Relaxed structures from a DFT study of the reaction Ge-Se + HCl → Ge-Cl + H-Se of one molecule with one Ge-Se bond in amorphous GeSe2

They can include metastable forms, forms that only their symmetry keeps from distorting, and reference structures, such as a clean host or a free molecule. Many lattices were held, and may come from another functional. Learned potentials proposed many of the starting structures, and made any amorphous part.

A cell of the film with the gas or its products, at a minimum along the reaction's path (1 Cl, 34 Ge, 1 H and 68 Se atoms), relaxed in r2SCAN+rVV10:
104
Lattice="14.4029 -0.4137 -0.1666 -0.4284 14.7986 0.2895 -0.1702 0.2859 14.8278" pbc="T T T"
Ge 5.575 6.953 0.267
Se 5.383 4.565 0.517
Se 8.947 5.5 0.489
Se 9.092 12.78 0.71
Se 0.712 12.727 0.926
Se 9.671 1.962 0.978
Se 5.72 11.453 1.092
Ge 6.936 13.459 1.324
Se 12.778 5.062 1.437
Ge 3.46 8.243 1.993
Se 13.602 8.907 2.136
Se 5.737 7.814 2.501
Se 0.733 1.46 2.575
Se 1.923 6.556 2.61
Ge 5.123 4.375 2.877
Ge 12.602 6.899 2.927
Se 7.514 -0.062 3.038
Se 2.612 10.164 3.027
Ge 4.502 11.581 3.117
Se 4.604 2.036 3.169
Se 3.453 13.681 3.23
Cl 10.118 10.65 3.301
H 10.424 11.909 3.301
Se 11.221 14.473 3.385
Se 7.215 4.778 3.936
Se 10.494 7.178 4.027
Ge 2.351 2.089 4.119
Ge 3.338 5.504 4.144
Ge 13.883 -0.136 4.282
Se -0.171 12.714 4.337
Se 13.905 6.464 4.881
Se 6.027 11.075 4.863
Ge 10.455 0.047 5.064
Ge 1.943 13.352 5.088
Se 9.428 2.246 5.231
Se 11.484 3.488 5.218
Ge 6.736 13.303 5.204
Se 1.915 4.07 5.327
Ge 6.421 1.824 5.354
Se 4.398 6.884 5.74
Ge 11.999 7.489 5.866
Se 2.326 0.633 5.979
Ge 6.175 5.275 6.032
Se 12.186 9.857 6.019
Se 8.888 12.902 6.099
Se 5.324 14.483 6.687
Se 12.205 0.382 6.803
Se 1.691 10.027 6.769
Se 2.873 12.039 6.876
Se 5.42 3.272 7.044
Se 7.967 6.399 7.109
Ge 11.836 4.188 7.494
Ge 13.978 10.209 7.562
Se 14.03 3.426 7.967
Se 11.558 6.514 7.972
Se 1.711 6.835 8.198
Se 5.128 9.048 8.153
Se -0.13 12.948 8.239
Ge 12.103 13.205 8.637
Se 10.515 11.507 8.688
Ge 10.842 1.035 8.766
Se 8.674 0.14 8.908
Ge 6.787 7.456 8.867
Se 6.712 11.548 9.038
Se 10.309 3.308 9.08
Ge 3.674 7.608 9.357
Se 13.387 9.195 9.62
Ge 8.681 12.672 9.746
Se 2.428 0.311 9.998
Se 5.296 5.977 9.986
Ge 0.611 7.913 10.035
Se 8.614 8.355 10.095
Se 12.403 -0.085 10.184
Se 2.503 4.115 10.267
Ge 0.154 4.408 10.398
Se 6.029 0.109 10.863
Ge 7.373 10.225 10.926
Se 2.568 8.724 11.117
Se 13.715 5.976 11.166
Ge 1.912 2.137 11.45
Se 14.093 2.34 11.877
Se 8.694 11.893 11.992
Ge 3.433 14.597 12.112
Se 9.562 0.618 12.28
Se -0.391 13.519 12.325
Se 5.67 9.46 12.383
Se 7.196 3.496 12.508
Ge 7.243 1.106 12.631
Se 3.362 12.333 12.846
Se 11.021 4.345 12.89
Se 3.178 1.486 13.345
Se 7.061 7.767 13.46
Se 11.397 8.059 13.496
Se 0.486 9.876 13.531
Ge 1.115 12.191 13.594
Ge 9.007 3.77 14.031
Ge 12.991 13.096 14.316
Se 11.416 11.344 14.43
Ge 10.198 0.362 14.541
Se 3.374 8.319 14.459
Ge 11.074 6.003 14.591
Se 12.575 0.422 14.652
Se 6.146 0.735 14.693
Ge 12.885 9.499 14.68

A cell of the film with the gas or its products, at a minimum along the reaction's path (1 Cl, 34 Ge, 1 H and 68 Se atoms), relaxed in r2SCAN+rVV10:
104
Lattice="14.4029 -0.4137 -0.1666 -0.4284 14.7986 0.2895 -0.1702 0.2859 14.8278" pbc="T T T"
Se 12.774 0.179 -0.117
Ge 5.548 6.957 0.265
Se 5.371 4.57 0.529
Se 8.926 5.532 0.471
Se 9.14 12.766 0.847
Se 9.691 1.986 1.034
Se 0.72 12.746 0.988
Se 5.728 11.462 1.143
Cl 9.082 9.07 1.388
Ge 6.962 13.457 1.381
Se 12.731 5.155 1.491
Ge 3.435 8.258 1.996
Se 13.448 9.045 2.169
Se 5.71 7.826 2.496
Se 0.754 1.503 2.625
Se 1.892 6.582 2.638
H 9.6 9.152 2.57
Ge 5.112 4.405 2.891
Ge 12.559 6.991 2.972
Se 2.604 10.18 3.046
Se 11.692 -0.225 3.137
Se 7.493 -0.037 3.079
Se 4.606 2.065 3.203
Ge 4.496 11.597 3.156
Se 3.458 13.703 3.279
Se 7.211 4.805 3.942
Se 10.459 7.249 4.131
Ge 2.368 2.123 4.175
Ge 3.328 5.54 4.163
Ge 13.889 -0.055 4.33
Se -0.181 12.782 4.393
Se 13.884 6.524 4.907
Se 6.025 11.093 4.906
Ge 10.472 0.073 5.092
Ge 1.943 13.389 5.136
Ge 6.749 13.321 5.242
Se 9.405 2.253 5.28
Se 11.447 3.524 5.26
Ge 6.428 1.85 5.376
Se 1.928 4.108 5.375
Se 4.406 6.922 5.747
Ge 11.995 7.521 5.948
Se 2.362 0.666 6.036
Ge 6.179 5.308 6.04
Se 12.144 9.892 6.052
Se 8.923 12.892 6.077
Se 1.649 10.058 6.75
Se 5.357 14.508 6.734
Se 12.207 0.407 6.85
Se 2.864 12.047 6.907
Se 5.444 3.308 7.07
Se 7.969 6.436 7.119
Ge 11.816 4.205 7.536
Ge 13.96 10.26 7.574
Se 14.017 3.45 7.982
Se 11.555 6.529 8.04
Se 1.711 6.847 8.203
Se 5.131 9.081 8.164
Se -0.123 12.979 8.297
Se 10.524 11.53 8.744
Ge 12.108 13.234 8.682
Ge 10.844 1.049 8.814
Ge 6.784 7.484 8.88
Se 8.679 0.147 8.963
Se 10.301 3.32 9.129
Se 6.723 11.564 9.066
Ge 3.668 7.639 9.356
Se 13.361 9.195 9.608
Ge 8.686 12.682 9.801
Se 2.481 0.321 10.026
Se 5.285 6.003 9.986
Ge 0.61 7.936 10.034
Se 8.604 8.367 10.128
Se 12.407 -0.067 10.235
Se 2.517 4.122 10.241
Ge 0.171 4.427 10.407
Se 6.066 0.102 10.91
Ge 7.357 10.234 10.956
Se 2.559 8.78 11.1
Se 13.751 5.994 11.197
Ge 1.949 2.159 11.457
Se 14.131 2.357 11.891
Se 8.668 11.892 12.046
Ge 3.468 14.617 12.158
Se 9.602 0.572 12.373
Se 5.636 9.46 12.382
Se -0.318 13.605 12.379
Se 7.246 3.474 12.528
Ge 7.287 1.089 12.68
Se 11.059 4.365 12.943
Se 3.393 12.36 12.914
Se 3.217 1.531 13.364
Se 7.014 7.741 13.43
Se 11.47 8.061 13.424
Se 0.486 9.92 13.567
Ge 1.144 12.23 13.653
Ge 9.036 3.776 14.067
Se 11.424 11.422 14.37
Ge 13.029 13.15 14.352
Se 3.338 8.314 14.462
Ge 10.228 0.354 14.645
Ge 11.056 6.066 14.6
Se 6.177 0.727 14.733
Ge 12.852 9.555 14.667

A cell of the film with the gas or its products, at a minimum along the reaction's path (1 Cl, 34 Ge, 1 H and 68 Se atoms), relaxed in r2SCAN+rVV10:
104
Lattice="14.4029 -0.4137 -0.1666 -0.4284 14.7986 0.2895 -0.1702 0.2859 14.8278" pbc="T T T"
Ge 5.548 6.919 0.188
Se 5.247 4.537 0.357
Se 8.781 5.47 0.371
Se 9.539 2.005 0.81
Se 9.146 12.807 0.842
Se 5.78 11.403 1.115
Se 0.707 12.697 1.051
Ge 6.937 13.459 1.297
Se 12.52 5.07 1.539
Ge 3.483 8.214 1.976
Se 13.514 8.909 2.235
Se 5.747 7.687 2.449
Se 1.827 6.614 2.529
Se 0.618 0.907 2.622
Ge 4.938 4.264 2.704
H 11.432 -0.104 2.827
Se 4.323 1.948 2.85
Se 7.382 0.02 2.952
Ge 12.45 6.923 3.015
Cl 12.06 12.731 3.019
Se 2.71 10.098 3.121
Ge 4.611 11.5 3.169
Se 11.367 1.258 3.434
Se 3.618 13.605 3.409
Se 7.04 4.587 3.807
Ge 2.192 1.867 4.018
Ge 3.174 5.397 3.999
Se 10.391 7.374 4.166
Ge 13.424 13.851 4.512
Se 0.37 12.184 4.647
Se 13.672 6.203 4.946
Se 6.187 11.066 4.895
Se 1.609 3.948 4.987
Ge 6.259 1.827 5.115
Ge 6.84 13.339 5.11
Ge 10.347 0.339 5.329
Ge 2.287 13.253 5.376
Se 10.573 3.793 5.621
Se 4.243 6.752 5.626
Se 9.148 12.936 5.606
Ge 6.019 5.156 5.912
Se 2.39 0.617 6.023
Ge 11.945 7.456 6
Se 12.468 9.779 5.977
Se 9.048 2.133 6.284
Se 5.615 14.48 6.749
Se 12.244 0.338 6.928
Se 5.233 3.179 6.907
Se 7.864 6.222 6.98
Se 2.009 10.062 7.12
Se 3.186 12.09 7.273
Ge 11.626 4.269 7.749
Se 13.888 3.587 7.789
Ge -0.241 10.593 7.801
Se 1.668 6.856 8.14
Se 5.131 8.938 8.075
Se 11.414 6.611 8.156
Se -0.094 12.924 8.317
Se 10.517 11.368 8.439
Ge 12.101 13.048 8.645
Se 8.782 -0.045 8.842
Ge 6.745 7.299 8.766
Ge 10.934 0.931 8.939
Se 6.76 11.45 8.997
Ge 3.659 7.549 9.315
Se 10.524 3.193 9.563
Se 13.429 9.185 9.657
Ge 8.782 12.485 9.686
Se 2.437 0.172 9.937
Se 5.238 5.871 9.923
Se 2.448 4.005 10.027
Ge 0.621 7.873 10.047
Se 8.586 8.168 9.995
Ge 0.117 4.356 10.248
Se 11.856 14.355 10.618
Ge 7.408 10.066 10.835
Se 2.597 8.64 11.118
Se 5.585 14.763 11.101
Se 13.761 5.892 11.156
Ge 1.893 2.061 11.284
Se 14.044 2.227 11.647
Se 8.887 11.61 11.889
Ge 3.419 14.528 12.086
Se 9.498 0.458 12.238
Se 7.157 3.423 12.297
Se 5.676 9.422 12.297
Ge 7.204 1.036 12.547
Se -0.316 13.527 12.451
Se 10.987 4.435 12.841
Se 3.366 12.304 12.949
Se 3.173 1.514 13.212
Se 7.049 7.714 13.397
Se 11.346 8.101 13.546
Se 0.478 9.843 13.632
Ge 1.127 12.155 13.724
Ge 8.921 3.786 13.844
Se 3.388 8.379 14.435
Ge 13.012 13.128 14.426
Ge 10.17 0.354 14.5
Se 11.429 11.37 14.462
Se 12.538 0.496 14.585
Se 6.093 0.668 14.599
Ge 10.938 6.037 14.595
Ge 12.859 9.5 14.757

A cell of the film after the reaction (1 Cl, 34 Ge, 1 H and 68 Se atoms), relaxed in r2SCAN+rVV10:
104
Lattice="14.4029 -0.4137 -0.1666 -0.4284 14.7986 0.2895 -0.1702 0.2859 14.8278" pbc="T T T"
Ge 5.551 6.917 0.2
Se 5.256 4.536 0.365
Se 8.808 5.479 0.379
Se 9.553 2.008 0.82
Se 9.154 12.812 0.844
Se 0.725 12.721 1.046
Se 5.791 11.406 1.124
Ge 6.944 13.466 1.302
Se 12.563 5.086 1.526
Ge 3.488 8.213 1.988
Se 13.512 8.937 2.226
Se 1.829 6.612 2.536
Se 5.751 7.688 2.461
Se 0.589 0.917 2.631
Ge 4.928 4.254 2.709
H 11.428 -0.084 2.841
Se 4.298 1.945 2.831
Se 7.383 0.019 2.964
Ge 12.475 6.938 3.005
Cl 12.049 12.737 3.009
Se 2.717 10.098 3.131
Ge 4.621 11.496 3.177
Se 3.627 13.6 3.429
Se 11.361 1.275 3.456
Se 7.029 4.571 3.817
Ge 2.18 1.863 4.018
Ge 3.17 5.388 4.006
Se 10.402 7.352 4.149
Ge 13.411 13.842 4.514
Se 0.361 12.177 4.642
Se 13.709 6.253 4.938
Se 6.201 11.054 4.9
Se 1.608 3.941 5
Ge 6.238 1.811 5.133
Ge 6.849 13.329 5.117
Ge 10.347 0.333 5.342
Ge 2.275 13.244 5.38
Se 10.498 3.798 5.625
Se 4.235 6.742 5.635
Se 9.157 12.927 5.61
Ge 6.013 5.148 5.921
Se 2.384 0.611 6.023
Ge 11.948 7.46 5.986
Se 12.436 9.79 5.989
Se 9.024 2.106 6.308
Se 5.623 14.462 6.764
Se 12.243 0.337 6.943
Se 5.235 3.173 6.93
Se 7.856 6.226 6.981
Se 1.993 10.053 7.122
Se 3.169 12.08 7.278
Se 13.861 3.59 7.749
Ge 11.597 4.268 7.735
Ge -0.258 10.59 7.802
Se 11.403 6.612 8.138
Se 1.663 6.853 8.127
Se 5.116 8.941 8.077
Se -0.102 12.919 8.322
Se 10.509 11.365 8.464
Ge 12.096 13.047 8.66
Ge 6.737 7.307 8.763
Se 8.778 -0.048 8.854
Ge 10.93 0.93 8.954
Se 6.75 11.454 9.001
Ge 3.652 7.539 9.311
Se 10.521 3.196 9.569
Se 13.416 9.172 9.655
Ge 8.771 12.484 9.704
Se 2.465 0.147 9.915
Se 2.442 3.984 9.943
Se 5.235 5.866 9.913
Ge 0.611 7.862 10.036
Se 8.576 8.178 9.994
Ge 0.115 4.341 10.204
Se 11.846 14.348 10.636
Ge 7.387 10.067 10.84
Se 13.769 5.866 11.14
Se 2.585 8.621 11.117
Se 5.603 14.776 11.101
Ge 1.913 2.055 11.234
Se 14.067 2.214 11.61
Se 8.851 11.612 11.91
Ge 3.437 14.53 12.078
Se 9.501 0.463 12.247
Se 7.169 3.432 12.313
Se 5.657 9.405 12.298
Se -0.288 13.541 12.442
Ge 7.208 1.045 12.558
Se 11.004 4.433 12.844
Se 3.391 12.313 12.957
Se 3.187 1.537 13.175
Se 7.043 7.712 13.398
Se 11.372 8.101 13.529
Se 0.492 9.86 13.627
Ge 1.149 12.169 13.724
Ge 8.939 3.791 13.855
Se 3.387 8.374 14.447
Se 11.444 11.389 14.438
Ge 13.033 13.143 14.413
Ge 10.183 0.36 14.506
Se 12.55 0.507 14.575
Se 6.092 0.673 14.607
Ge 10.964 6.043 14.592
Ge 12.868 9.516 14.743

A cell of the film with the gas or its products, at a minimum along the reaction's path (1 Cl, 34 Ge, 1 H and 68 Se atoms), relaxed in r2SCAN+rVV10:
104
Lattice="14.4029 -0.4137 -0.1666 -0.4284 14.7986 0.2895 -0.1702 0.2859 14.8278" pbc="T T T"
Ge 5.517 6.946 0.145
Se 5.273 4.563 0.372
Se 8.916 5.458 0.496
Se 9.102 12.693 0.824
Se 0.671 12.617 0.969
Se 9.72 1.893 1.069
Se 5.721 11.403 1.137
Ge 6.938 13.407 1.373
Se 12.74 5.076 1.456
Ge 3.408 8.27 1.864
Se 13.499 8.963 2.134
Se 1.823 6.606 2.417
Se 5.666 7.773 2.391
Se 0.687 1.32 2.477
Ge 5.008 4.378 2.726
Ge 12.553 6.925 2.921
Se 4.514 2.022 3.005
Se 2.584 10.139 3.008
Se 7.485 -0.081 3.067
Ge 4.466 11.564 3.133
Se 3.416 13.664 3.223
Se 11.197 14.468 3.406
Se 7.097 4.774 3.8
Ge 2.277 2.055 3.994
Ge 3.198 5.522 3.96
Se 10.445 7.246 4.015
Ge 13.847 -0.141 4.254
Se -0.197 12.693 4.391
Se 13.846 6.44 4.871
Se 5.976 11.076 4.9
Se 1.661 4.095 5.01
Ge 10.446 0.013 5.089
Ge 1.922 13.362 5.101
Ge 6.264 1.838 5.181
Se 11.42 3.464 5.212
Ge 6.688 13.308 5.239
Se 9.407 2.203 5.311
Se 4.232 6.934 5.564
Ge 5.989 5.322 5.846
Se 2.3 0.685 5.926
Ge 11.948 7.47 5.866
Se 12.169 9.838 5.961
Se 8.85 12.866 6.092
Se 4.94 3.342 6.654
Se 1.675 10.032 6.718
Se 5.261 14.535 6.667
Se 12.214 0.34 6.817
Se 2.861 12.042 6.879
Se 7.832 6.258 7.001
Ge 11.873 4.146 7.484
Ge 13.962 10.203 7.514
Se 14.103 3.461 7.886
Se 11.468 6.46 7.947
Se 5.12 9.016 8.009
Se 1.695 6.823 8.15
H 6.224 3.136 8.317
Se -0.102 12.914 8.27
Se 10.535 11.456 8.609
Ge 12.123 13.151 8.631
Ge 10.864 0.976 8.792
Ge 6.723 7.389 8.767
Se 8.693 0.089 8.967
Se 6.747 11.516 8.977
Se 10.465 3.264 9.161
Ge 3.64 7.663 9.282
Cl 6.982 3.126 9.412
Se 13.307 9.129 9.525
Ge 8.725 12.609 9.713
Se 8.594 8.264 9.95
Se 2.498 0.227 10.002
Se 5.201 6.006 9.951
Ge 0.59 7.913 9.972
Se 2.552 4.044 10.207
Ge 0.208 4.376 10.343
Se 11.961 14.605 10.497
Ge 7.4 10.143 10.825
Se 2.523 8.862 10.981
Se 13.792 5.94 11.156
Se 5.665 14.664 11.274
Ge 1.955 2.079 11.41
Se 14.127 2.292 11.801
Se 8.766 11.744 11.928
Ge 3.454 14.51 12.156
Se 5.677 9.423 12.274
Se 9.574 0.517 12.366
Se -0.345 13.506 12.361
Se 7.215 3.411 12.609
Ge 7.257 1.017 12.687
Se 11.019 4.272 12.947
Se 3.355 12.26 12.932
Se 3.212 1.457 13.329
Se 7.033 7.72 13.364
Se 11.345 8.02 13.483
Se 0.43 9.812 13.502
Ge 1.1 12.115 13.631
Ge 9.018 3.683 14.119
Se 3.35 8.37 14.327
Ge 12.993 13.057 14.33
Se 11.39 11.325 14.363
Ge 10.207 0.278 14.63
Ge 11.033 5.972 14.597
Se 12.582 0.379 14.672
Ge 12.836 9.468 14.654
Se 6.167 0.695 14.757

A cell of the film with the gas or its products, at a minimum along the reaction's path (1 Cl, 34 Ge, 1 H and 68 Se atoms), relaxed in r2SCAN+rVV10:
104
Lattice="14.4029 -0.4137 -0.1666 -0.4284 14.7986 0.2895 -0.1702 0.2859 14.8278" pbc="T T T"
Ge 10.399 -0.002 -0.104
Se 12.77 0.113 -0.078
Se 6.422 0.553 0.031
Se 5.17 4.667 0.186
Se 8.858 5.436 0.375
Se 9.753 1.992 1.013
Se 0.655 12.56 1.051
Se 9.084 12.772 1.06
Se 5.741 11.577 1.227
Se 12.705 5.105 1.431
Ge 6.946 13.578 1.58
Ge 3.458 8.356 1.814
Se 13.446 9.002 2.144
Se 1.821 6.72 2.309
Se 5.714 7.818 2.303
Se 0.495 1.391 2.473
Ge 4.905 4.347 2.527
Se 4.289 2.075 2.679
Ge 12.543 6.946 2.916
Se 2.628 10.149 3.063
Se 11.514 -0.109 3.195
Ge 4.455 11.641 3.197
Se 7.29 0.08 3.282
Se 3.366 13.71 3.282
Se 7.046 4.657 3.569
Ge 3.177 5.556 3.807
Ge 2.206 2.12 3.854
Se 10.45 7.206 4.056
Ge 13.766 -0.044 4.286
Se -0.295 12.776 4.41
Se 13.896 6.502 4.84
Se 1.609 4.176 4.873
Se 5.957 11.154 4.976
Ge 1.838 13.427 5.112
Ge 10.383 0.16 5.204
Se 11.591 3.483 5.275
Se 4.266 6.927 5.438
Ge 6.624 13.381 5.4
Se 9.454 2.365 5.628
Ge 6.063 5.37 5.584
Se 2.26 0.79 5.848
Ge 11.982 7.454 5.878
Se 12.153 9.826 5.981
Se 4.887 3.301 6.207
Se 8.829 12.986 6.175
Se 1.638 10.043 6.618
Ge 6.886 1.675 6.77
Se 2.81 12.059 6.849
Se 12.241 0.365 6.867
Se 7.895 6.117 6.859
Se 5.217 14.33 7.054
Ge 11.957 4.134 7.54
Ge 13.973 10.205 7.5
H 4.591 3.742 7.59
Se 5.197 8.942 7.922
Se 14.168 3.399 7.962
Se 11.551 6.451 7.978
Se 1.749 6.753 8.081
Se -0.06 12.908 8.288
Ge 6.797 7.299 8.627
Se 10.618 11.445 8.564
Ge 12.175 13.168 8.651
Ge 10.924 0.977 8.867
Cl 6.694 2.425 8.884
Se 6.84 11.481 8.949
Se 8.78 0.025 9.154
Se 10.508 3.27 9.219
Ge 3.714 7.571 9.183
Se 13.408 9.109 9.527
Ge 8.832 12.521 9.742
Se 5.291 5.883 9.789
Se 8.665 8.146 9.815
Ge 0.67 7.859 9.913
Se 2.585 0.184 10.068
Se 2.641 4.002 10.292
Ge 0.291 4.334 10.399
Se 12.048 14.601 10.539
Ge 7.483 10.029 10.717
Se 2.636 8.755 10.913
Se 13.871 5.926 11.144
Ge 2.04 2.028 11.483
Se 5.75 14.37 11.473
Se 8.906 11.515 11.897
Se -0.187 2.68 12.043
Se 5.703 9.355 12.096
Ge 3.493 14.412 12.243
Se 7.29 3.288 12.399
Se 9.623 0.373 12.45
Se -0.323 13.52 12.451
Ge 7.316 0.919 12.749
Se 11.051 4.331 12.872
Se 3.327 12.164 13.01
Se 7.041 7.692 13.248
Se 3.298 1.398 13.395
Se 11.229 8.088 13.517
Se 0.343 9.794 13.507
Ge 1.073 12.069 13.704
Ge 9.033 3.679 13.979
Se 3.394 8.542 14.275
Se 11.35 11.393 14.444
Ge 12.999 13.075 14.414
Ge 10.999 5.996 14.565
Ge 12.763 9.497 14.67
Ge 5.353 7.311 14.879

A cell of the film after the reaction (1 Cl, 34 Ge, 1 H and 68 Se atoms), relaxed in r2SCAN+rVV10:
104
Lattice="14.4029 -0.4137 -0.1666 -0.4284 14.7986 0.2895 -0.1702 0.2859 14.8278" pbc="T T T"
Ge 10.411 0.124 -0.102
Se 6.45 0.794 0.081
Se 5.093 4.689 0.192
Se 8.772 5.481 0.367
Se 9.771 2.124 1.002
Se 0.698 12.765 0.955
Se 8.988 12.921 1.047
Se 5.613 11.833 1.191
Se 12.626 5.241 1.395
Ge 6.889 13.785 1.62
Ge 3.477 8.388 1.881
Se 13.486 9.069 2.178
Se 5.735 7.824 2.326
Se 1.821 6.766 2.391
Se 3.949 2.104 2.473
Ge 4.835 4.31 2.534
Se 0.315 1.284 2.826
Ge 12.491 7.048 2.921
Se 2.668 10.216 3.104
Ge 4.51 11.685 3.26
Se 7.325 0.223 3.375
Se 11.291 13.53 3.355
Se 6.99 4.56 3.552
Se 3.519 13.791 3.561
Ge 3.165 5.543 3.86
Se 10.408 7.391 4.047
Ge 2.161 2.084 4.064
Ge 13.34 14.054 4.419
Se 0.122 12.434 4.718
Se 9.723 2.086 4.773
Se 13.796 6.472 4.842
Ge 10.669 -0.155 4.898
Se 6.13 11.209 4.922
Se 1.581 4.182 4.959
Se 11.537 3.53 5.125
Se 4.281 6.903 5.46
Ge 2.153 13.429 5.46
Ge 6.695 13.46 5.456
Ge 6.065 5.321 5.602
Ge 11.938 7.522 5.887
Se 12.271 9.88 6.03
Se 2.269 0.807 6.081
Se 12.7 0.158 6.212
Se 5.086 3.236 6.24
Se 8.884 13.036 6.275
Se 7.91 6.192 6.79
Se 1.799 10.041 6.807
Se 5.315 14.317 7.145
Se 3.059 11.997 7.16
Ge 7.099 1.556 7.532
H 4.434 3.72 7.475
Ge 11.672 4.164 7.485
Se 13.92 3.443 7.848
Ge -0.337 10.584 7.772
Se 11.377 6.498 7.927
Se 5.193 8.955 7.946
Se 1.752 6.733 8.056
Ge 10.787 1.021 8.258
Se 0.045 12.825 8.524
Ge 12.283 13.252 8.527
Ge 6.806 7.299 8.599
Se 10.677 11.563 8.579
Se 6.86 11.495 8.96
Se 10.201 3.256 9.06
Ge 3.727 7.534 9.176
Se 8.794 0.12 9.375
Cl 5.875 2.087 9.361
Se 13.41 9.003 9.552
Se 5.309 5.84 9.728
Se 12.536 0.132 9.812
Se 8.664 8.13 9.825
Ge 8.827 12.591 9.752
Ge 0.685 7.774 9.935
Se 2.566 3.91 9.968
Ge 0.225 4.256 10.259
Se 2.258 14.87 10.287
Ge 7.516 10.032 10.713
Se 2.647 8.655 10.951
Se 13.91 5.823 11.147
Ge 2.097 1.985 11.294
Se 5.855 14.075 11.789
Se -0.122 2.593 11.929
Se 8.983 11.492 11.874
Se 5.699 9.385 12.069
Ge 3.53 14.367 12.226
Se 7.307 3.31 12.33
Se -0.485 13.541 12.359
Se 9.655 0.455 12.46
Ge 7.335 0.952 12.786
Se 10.998 4.513 12.824
Se 3.215 12.128 12.978
Se 3.367 1.466 13.239
Se 6.982 7.687 13.235
Se 0.229 9.863 13.542
Ge 0.956 12.142 13.619
Se 10.975 8.335 13.711
Ge 9.022 3.76 13.935
Se 3.371 8.604 14.341
Ge 12.989 13.247 14.381
Ge 10.893 6.141 14.558
Se 11.332 11.584 14.631
Se 12.608 0.583 14.671
Ge 12.686 9.63 14.738
Ge 5.318 7.336 14.898

A cell of the film with the gas or its products, at a minimum along the reaction's path (1 Cl, 34 Ge, 1 H and 68 Se atoms), relaxed in r2SCAN+rVV10:
104
Lattice="14.4029 -0.4137 -0.1666 -0.4284 14.7986 0.2895 -0.1702 0.2859 14.8278" pbc="T T T"
Se 12.738 0.084 -0.124
Ge 5.518 6.877 0.248
Se 5.342 4.489 0.511
Se 8.895 5.444 0.465
Se 9.109 12.673 0.839
Se 9.659 1.892 1.027
Se 0.68 12.65 0.976
Se 5.698 11.37 1.129
Cl 9.069 8.994 1.398
Ge 6.932 13.365 1.371
Se 12.706 5.061 1.483
Ge 3.399 8.169 1.979
Se 13.431 8.952 2.157
Se 5.676 7.742 2.48
Se 0.713 1.414 2.614
Se 1.862 6.485 2.612
H 9.604 8.935 2.578
Ge 5.084 4.322 2.872
Ge 12.546 6.898 2.964
Se 2.571 10.089 3.039
Se 7.474 -0.132 3.07
Ge 4.466 11.504 3.143
Se 4.572 1.982 3.179
Se 3.433 13.613 3.26
Se 11.231 14.49 3.418
Se 7.18 4.716 3.93
Ge 3.299 5.452 4.144
Se 10.45 7.16 4.131
Ge 2.333 2.039 4.153
Ge 13.86 -0.16 4.321
Se -0.195 12.685 4.383
Se 13.876 6.443 4.899
Se 5.995 11.002 4.895
Ge 10.443 -0.013 5.087
Ge 1.927 13.306 5.123
Ge 6.725 13.228 5.232
Se 9.378 2.169 5.281
Se 11.423 3.439 5.267
Ge 6.393 1.762 5.356
Se 1.896 4.022 5.355
Se 4.374 6.835 5.73
Ge 11.993 7.449 5.942
Se 2.335 0.587 6.016
Ge 6.142 5.215 6.027
Se 12.149 9.817 6.047
Se 8.896 12.806 6.076
Se 5.328 14.421 6.717
Se 12.181 0.328 6.843
Se 1.655 9.985 6.773
Se 2.854 11.986 6.907
Se 5.394 3.215 7.048
Se 7.94 6.326 7.111
Ge 11.794 4.13 7.542
Ge 13.956 10.185 7.578
Se 13.997 3.375 7.991
Se 11.535 6.458 8.033
Se 5.116 8.989 8.142
Se 1.691 6.771 8.204
Se -0.14 12.909 8.285
Se 10.511 11.453 8.74
Ge 12.09 13.162 8.677
Ge 10.816 0.974 8.808
Ge 6.764 7.389 8.867
Se 8.654 0.065 8.953
Se 10.278 3.245 9.135
Se 6.707 11.478 9.05
Ge 3.654 7.561 9.351
Se 13.349 9.127 9.611
Ge 8.666 12.6 9.791
Se 2.437 0.248 10.025
Se 5.264 5.92 9.985
Ge 0.597 7.865 10.036
Se 8.588 8.278 10.107
Se 12.385 -0.137 10.227
Se 2.498 4.047 10.267
Ge 0.152 4.355 10.416
Ge 7.342 10.145 10.937
Se 2.55 8.713 11.09
Se 13.736 5.926 11.201
Se 5.597 14.825 11.188
Ge 1.913 2.078 11.469
Se 14.096 2.287 11.898
Se 8.645 11.805 12.035
Ge 3.429 14.53 12.149
Se 9.565 0.482 12.362
Se 5.616 9.374 12.359
Se -0.364 13.509 12.369
Se 7.216 3.387 12.523
Ge 7.249 1.003 12.673
Se 11.031 4.274 12.943
Se 3.353 12.271 12.899
Se 3.177 1.431 13.371
Se 6.987 7.657 13.416
Se 11.44 7.968 13.418
Se 0.454 9.828 13.555
Ge 1.104 12.139 13.639
Ge 9.006 3.687 14.064
Ge 12.987 13.055 14.343
Se 3.308 8.234 14.444
Se 11.386 11.324 14.367
Ge 10.192 0.262 14.633
Ge 11.025 5.976 14.597
Se 6.143 0.636 14.727
Ge 12.823 9.464 14.659
